1. monoclinic TaW5 (P2/m): DFT-LDA formation enthalpy -0.06 eV/atom
2. monoclinic Al3Cu3Ir2 (C2/m): vdW-DF-cx formation enthalpy -0.43 eV/atom
3. tetragonal CaO4PbRu (I4mm): vdW-DF-cx (remark: doubtful: it includes the strain energy of another functional's geometry) formation enthalpy -1.69 eV/atom
4. rhombohedral AsFLiN (R3m): PET-MAD-S 1.6+D3(BJ) (machine-learned potential) formation enthalpy -1.25 eV/atom
5. β-AlGaO3 (C2/m): DFT-LDA (remark: doubtful: it includes the strain energy of another functional's geometry) formation enthalpy -2.73 eV/atom
6. orthorhombic Al4As3Sb (Pmm2): LAK formation enthalpy -0.47 eV/atom
7. trigonal Ga4SSe2Te (P3m1): DFT-LDA (remark: doubtful: it includes the strain energy of another functional's geometry) formation enthalpy -0.51 eV/atom
8. orthorhombic CaHf2O6Sr (Pmm2): SevenNet-0 (machine-learned potential) formation enthalpy -3.35 eV/atom
9. tetragonal Ca2CdF8Sn (P4mm): PBE+D3 (remark: doubtful: it includes the strain energy of another functional's geometry) formation enthalpy -2.91 eV/atom
10. rhombohedral MnTe2Zn (R3m): GGA-PBEsol (remark: not the ground state) formation enthalpy -0.13 eV/atom
11. hexagonal La8S (P-62m): WC (remark: doubtful: it includes the strain energy of another functional's geometry) formation enthalpy -0.40 eV/atom
12. orthorhombic As2NiV (Pmn2_1): GGA-PBE (remark: doubtful: it includes the strain energy of another functional's geometry) formation enthalpy -0.33 eV/atom
13. monoclinic Co2InSb (P2_1): GGA-PBE formation enthalpy 0.24 eV/atom
14. Cr3Co2ZnO8 (R-3m): PBE+U formation enthalpy -1.94 eV/atom
15. trigonal AsGaInSb (P3m1): GGA-PBEsol formation enthalpy -0.10 eV/atom
16. monoclinic Ge2SiSn (Cm): r2SCAN+D3(BJ) (remark: doubtful: it includes the strain energy of another functional's geometry) formation enthalpy 0.09 eV/atom